{"formula": "cinnabar (HgS)", "sg": "P3221", "case": "interstitial H, in the growth that favours it most", "xc": "r²SCAN+rVV10 with HSE06 band edges", "defect formation energy ΔHD,q (q = +1, EF = EV) [eV]": -0.03, "defect formation energy ΔHD,q (q = -1, EF = EV) [eV]": 3.82}
{"formula": "BaLa₂S₄", "sg": "Pnma, #62", "case": "(102)-oriented surface, outermost layer BaS, subsurface Ba, from the bulk band edges", "xc": "HSE", "electron affinity (EA) [eV]": 2.42}
{"formula": "tilasite (CaMg(AsO₄)F)", "case": "La-on-Ca substitution (LaCa), in the growth that favours it most", "xc": "r²SCAN with HSE06 band edges", "midgap formation energy [eV]": -0.34}
{"formula": "zincblende Ge₀.₅Si₀.₅", "case": "interstitial Cr (Crᵢ)", "xc": "r²SCAN with HSE06 band edges", "number of unpaired electrons in the +1 charge state": 5, "number of unpaired electrons in the 0 charge state": 4}
{"formula": "wurtzite AlN", "sg": "P63mc", "case": "C on N's site next to Y on Al's site", "xc": "r²SCAN", "metastable charge-state transition level (3+/2+) referenced to the VBM [eV]": 0.08, "metastable charge-state transition level (2+/+) referenced to the VBM [eV]": -0.22, "metastable charge-state transition level (+/0) referenced to the VBM [eV]": 0.10}
{"formula": "bixbyite indium oxide", "case": "C–Si complex (CO–SiIn)", "xc": "r²SCAN", "remark": "C_O–Si_In(+5) has rearranged away from the named sites; C_O–Si_In(+5) may not be converged", "metastable charge-state transition level (6+/5+) referenced to the VBM [eV]": -0.40}
{"formula": "C15 LaRu2", "sg": "Fd-3m", "case": "(111) surface, ending in half a plane of Ru over La", "xc": "r²SCAN", "E_vac − EF [eV]": 2.44}
{"formula": "SrCaSn", "sg": "Pnma, #62", "case": "Sr vacancy (VSr)", "xc": "r²SCAN with HSE06 band edges", "acceptor ionization energy (0/−) [eV]": 0.01, "charge-state transition level (0/−) under the CBM [eV]": 0.66, "charge-state transition level (−/2−) referenced to the VBM [eV]": 0.05, "charge-state transition level (−/2−) under the CBM [eV]": 0.62}
{"formula": "γ-TeO2", "sg": "P212121", "case": "interstitial Cu", "xc": "HSE", "charge-state transition level (2+/+) referenced to the VBM [eV]": 1.63, "charge-state transition level (2+/+) under the CBM [eV]": 2.62, "charge-state transition level (+/−) referenced to the VBM [eV]": 3.30, "charge-state transition level (+/−) under the CBM [eV]": 0.95}
{"formula": "C40 chromium disilicide", "case": "(10-10)-oriented surface, outermost layer a half layer of Si, subsurface Cr and, on the other side, outermost layer a half layer of Si, subsurface Si", "xc": "r²SCAN", "mean E_surf [J/m^2]": 2.45, "mean direction-averaged surface stress (tensile positive) [N/m]": 2.9}
{"formula": "wurtzite gallium phosphide", "case": "Sn-on-Ga substitution (SnGa), in the growth that favours it most", "xc": "r²SCAN with HSE06 band edges", "midgap formation energy [eV]": 0.57}
{"formula": "Mn₃GeC", "sg": "Pm-3m, #221", "case": "(110)-oriented surface, outermost layer a half layer of Mn, subsurface MnGeC", "xc": "r²SCAN", "average surface stress (fxx + fyy)/2 (positive in tension) [N/m]": 1.2}
{"formula": "Gd₂.₁₆₇Y₀.₈₃₃GaO₆", "sg": "Cmc2₁, #36", "case": "random solid solution", "xc": "r²SCAN", "mean magnitude of ms(Gd) inside atomic spheres [μ_B]": 6.84}
{"formula": "alpha-tin selenide", "case": "O-on-Se substitution (OSe), in the growth that favours it most", "xc": "r²SCAN+rVV10 with HSE06 band edges", "defect formation energy ΔHD,q (q = 0, EF = EV) [eV]": 0.80, "defect formation energy ΔHD,q (q = -2, EF = EV) [eV]": 3.39}
{"formula": "Mn5(TeO3)4Cl2", "sg": "P21/c", "xc": "r²SCAN+U+rVV10", "formation energy per atom [eV per atom]": -1.60}
{"formula": "rutile titanium dioxide", "case": "F–vacancy pair moving on the O sublattice, 3+ charge state", "xc": "r²SCAN", "remark": "The guest and the vacancy have formal charges of one sign, so they may repel, and be kept together only by the definition; this method missed its lab check", "barrier to long-range migration in 3D [eV]": 1.29}
{"formula": "AgFeV₂O₇", "sg": "P-1, #2", "case": "(100)-oriented surface, outermost layer O, subsurface O and AgFe, from the bulk band edges", "xc": "r²SCAN+U", "electron affinity (EA) [eV]": 5.23}
{"formula": "Mg2Cd3Se5", "sg": "I-4m2", "case": "Mg on Cd's site, site 2a at 0 0 0, in the growth that favours it most", "xc": "r²SCAN+rVV10 with HSE06 band edges", "defect formation energy ΔHD,q (q = 0, EF = EV) [eV]": 0.01}
{"formula": "MgCN2", "sg": "R-3m", "case": "Al on Mg's site, in the growth that favours it most", "xc": "r²SCAN with HSE06 band edges", "defect formation energy ΔHD,q (q = +1, EF = EV) [eV]": -0.37, "defect formation energy ΔHD,q (q = 0, EF = EV) [eV]": 3.09, "defect formation energy ΔHD,q (q = -1, EF = EV) [eV]": 6.92, "defect formation energy ΔHD,q (q = -2, EF = EV) [eV]": 11.70, "defect formation energy ΔHD,q (q = -3, EF = EV) [eV]": 16.86}
{"formula": "ordered SrSe₀.₇₅S₀.₂₅", "sg": "P4/mmm, #123", "case": "La-on-Sr substitution (LaSr), site 1a at 0 0 0, in the growth that favours it most", "xc": "r²SCAN+rVV10 with HSE06 band edges", "remark": "further charges may be stable", "defect formation energy ΔHD,q (q = +1, EF = EV) [eV]": -2.28}
{"formula": "EuZnGe", "sg": "P6₃/mmc, #194", "case": "Ge_Zn + Zn_Ge antisite pair, charge: 0", "xc": "r²SCAN", "antisite pair formation energy (nearby sites) [eV]": 0.85}
{"formula": "alpha-Al2O3", "sg": "R-3c", "case": "C on Al's site next to Mg on Al's site", "xc": "HSE", "remark": "C_Al–Mg_Al(-4) has rearranged away from the named sites; the host may rearrange around C_Al–Mg_Al(-4); C_Al–Mg_Al(-4) may not be converged; C_Al–Mg_Al(-5) has rearranged away from the named sites; the host may rearrange around C_Al–Mg_Al(-5); some electrons of C_Al–Mg_Al(-5) may be the host's own; C_Al–Mg_Al(-5) may not be converged", "charge-state transition level (4−/5−) referenced to the VBM [eV]": 7.77, "charge-state transition level (4−/5−) under the CBM [eV]": 0.33}
{"formula": "FeCoGe₄", "sg": "Cmmm, #65", "case": "(111)-oriented surface, outermost layer 2 Ge, subsurface FeCo", "xc": "r²SCAN", "average surface stress (fxx + fyy)/2 (positive in tension) [N/m]": -0.9}
{"formula": "SrMg₃SiN₄", "sg": "I4₁/a, #88", "case": "neutral Sr vacancy (VSr), Sr-rich", "xc": "r²SCAN", "energy of formation [eV]": 5.27}
{"formula": "beta-osmium tetraphosphide", "case": "(11-2)-oriented surface, outermost layer 2 P, subsurface 3 P, from the bulk band edges", "xc": "r²SCAN", "IP [eV]": 5.75}
{"formula": "AgPdRhO₄", "sg": "Imma, #74", "case": "(110)-oriented surface, outermost layer a half layer of Ag, subsurface 2 O", "xc": "r²SCAN", "surface energy γ [J/m^2]": 1.27}
{"formula": "TiSn3O8", "sg": "Immm", "case": "O migration by the vacancy mechanism, charge: -2, path: the easiest that leads in all three directions", "xc": "r²SCAN on a learned potential's paths", "migration energy for three-dimensional diffusion [eV]": 1.49}
{"formula": "LaTiₓRh₁₋ₓO₃ (x = 0.25)", "sg": "Pnma, #62", "case": "random solid solution", "xc": "r²SCAN+U", "mean first-shell distance R for Ti–O pairs [Å]": 1.97, "mean first-shell distance R for Rh–O pairs [Å]": 2.09}
{"formula": "delafossite copper aluminum oxide", "sg": "R-3m, #166", "case": "interstitial H (Hᵢ)", "xc": "r²SCAN with HSE06 band edges", "acceptor ionization energy (0/−) [eV]": 2.46, "charge-state transition level (0/−) under the CBM [eV]": 1.02}
{"formula": "β-Si3N4", "sg": "P63/m", "case": "Al on Si's site next to Ge on Si's site", "xc": "r²SCAN", "association energy (isolated defects minus complex) for Al_Si[0] + Ge_Si[0] → (Al_Si-Ge_Si)[0] [eV]": -0.06, "association energy (isolated defects minus complex) for Al_Si[−] + Ge_Si[0] → (Al_Si-Ge_Si)[−] [eV]": -0.05}
{"formula": "La3Cu3Sb4", "sg": "I-43d", "case": "Sn on Sb's site", "xc": "r²SCAN with HSE06 band edges", "acceptor ionization energy (0/−) [eV]": 0.02, "charge-state transition level (0/−) under the CBM [eV]": 0.51}
{"formula": "2H-WSe2", "sg": "P63/mmc", "case": "P on Se's site next to Ta on W's site", "xc": "HSE", "association energy (isolated defects minus complex) for EF at the VBM [eV]": 0.03, "association energy (isolated defects minus complex) for EF at midgap [eV]": -0.65, "association energy (isolated defects minus complex) for EF at the CBM [eV]": -0.65, "association energy (isolated defects minus complex) for neutral defects [eV]": 0.03}